1. N/Ru(10-11) adlayer, N coverage of 10.6 atoms/nm²: RPBE on rescaled rev-vdW-DF2 geometries (remark: the same calculation in rev-vdW-DF2 missed its lab check on pure metals; metastable, as a structure with two adatoms bonded lies lower) mean adsorption energy per adsorbed N atom with respect to gaseous NH3 minus 3/2 H2, negative = exothermic 0.76 eV
2. Al/Rh-terminated RhAl(110) surface covered by a layer of N atoms, N coverage of 5.3 atoms/nm²: BEEF-vdW on rescaled rev-vdW-DF2 geometries (remark: the same calculation in rev-vdW-DF2 missed its lab check on pure metals; metastable, as a structure with two adatoms bonded lies lower) mean adsorption energy per adsorbed N atom with respect to gaseous NH3 minus 3/2 H2, negative = exothermic 1.21 eV
3. atomic N adlayer on the Sc-terminated ScSi(010) surface, axes c < a < b, 10.3 N atoms/nm²: RPBE on rescaled rev-vdW-DF2 geometries (remark: the same calculation in rev-vdW-DF2 missed its lab check on pure metals) mean adsorption energy per adsorbed N atom with respect to gaseous NH3 minus 3/2 H2, negative = exothermic -0.01 eV